LaAgO₂ (No. 194) was studied in r2SCAN shifted to the HSE06 gap, where its direct absorption onset at α = 1 μm⁻¹ equals 4.41 eV, its calculated absorption onset energy minus bandgap equals 0.17 eV, its direct absorption onset at α = 10 μm⁻¹ equals 4.46 eV, its direct optical absorption coefficient α at λ = 589 nm equals 0.00 per μm and its photovoltaic efficiency limit of a 0.5 μm film from direct optical transitions equals 0.0 %.